Calculated properties

- Ga$_4$NP$_2$Sb (Pmm2), neutral missing Sb atom, supercell of 32 atoms: DFT-HSE06 density of states N(E) averaged over approximately E$_F$ ± 0.4 eV 0.116 states/eV per atom
- Cu3Sn (P63/mmc), Ti substituting for Sn, 1 in 6: rMS-RPBEl density of states N(E) averaged over approximately E$_F$ ± 0.4 eV 0.347 states/eV per atom
- niobium platinum germanide (NbPtGe) (Pnma): DFT-r2SCAN density of states N(E) averaged over approximately E$_F$ ± 0.4 eV 0.554 states/eV per atom, G$_{VRH}$ 59.55 GPa, E$_{VRH}$ 162.8 GPa, VRH Poisson's ratio 0.367, longitudinal wave speed c$_L$ in a polycrystal 4.775 km s⁻¹, v$_t$ (polycrystal) 2.187 km s⁻¹
- intermetallic Fe$_2$Rh$_3$Au$_3$Al$_4$ (I4/mmm): DFT-r2SCAN density of states N(E) averaged over approximately E$_F$ ± 0.4 eV 0.436 states/eV per atom, spin polarization around the Fermi energy -37.00 %, largest on-site spin moment 3.191 μB
- In5As2Sb3 (C2/m): HSE12 density of states N(E) averaged over approximately E$_F$ ± 0.4 eV 0.393 states/eV per atom
- AuAg8In3 (P3m1): DFT-PBEsol (remark: doubtful) density of states N(E) averaged over approximately E$_F$ ± 0.4 eV 0.244 states/eV per atom
- intermetallic Sc$_3$HfAl$_8$ (Cm), neutral Hf on the Sc site (next to 12 Al and 4 Sc), supercell of 36 atoms: HSE12s density of states N(E) averaged over approximately E$_F$ ± 0.4 eV 0.346 states/eV per atom
- La$_8$SnSb$_3$Te$_4$ (R$\bar{3}$m), neutral missing Te atom (site 1 of 2), supercell of 32 atoms: DFT-HSE06 density of states N(E) averaged over approximately E$_F$ ± 0.4 eV 0.384 states/eV per atom
- Y$_4$PtSe$_2$S (P2/m): DFT-HSE06 density of states N(E) averaged over approximately E$_F$ ± 0.4 eV 0.455 states/eV per atom
- intermetallic ScTa$_3$Ru$_4$ (P4/mmm): rMS-RPBEl density of states N(E) averaged over approximately E$_F$ ± 0.4 eV 0.932 states/eV per atom
- intermetallic Rh$_{12}$CoNi$_3$ (P4/mmm), Ir-on-Rh substitution (site 1 of 5), 8.33% Ir doping: optB86b-vdW+SOC density of states N(E) averaged over approximately E$_F$ ± 0.4 eV 1.488 states/eV per atom, largest on-site spin moment 1.571 μB, largest magnitude of the atomic orbital moment μ$_L$ 0.071 μB
- L10 manganese aluminum: DFT-HSE06 density of states N(E) averaged over approximately E$_F$ ± 0.4 eV 0.394 states/eV per atom, spin polarization around the Fermi energy -40.20 %, largest on-site spin moment 3.924 μB; vs lab value: MnAl (τ, P4/mmm): ordered moment 1.94 μB (for Mn)